DFT results

HSE gives La on Zr's site next to La on Zr's site in HfZrO4 [Pc] (polar orthorhombic phase, Hf and Zr in alternate (001) planes, charge -1, spin 1/2, about C1 symmetry, nucleus: Hf with 7 O at 2.00 to 2.36 Å, 2.08 Å from the atom with the most spin) (remark: this charge is never the stable one; the isotropic part lacks core polarization) an isotropic hyperfine coupling constant of ¹⁷⁷Hf of -23.2 MHz and an axial part (A∥ − A_iso)/2 of the ¹⁷⁷Hf hyperfine tensor of -0.97 MHz. r²SCAN gives S diffusion in the Σ9 symmetric tilt grain boundary of fcc Rh with (221) boundary plane and [1-10] tilt axis (remark: this method missed its lab check) a Q along [1-10] (formation + migration) of 0.75 eV and a Q along [11-4] (formation + migration) of 2.49 eV.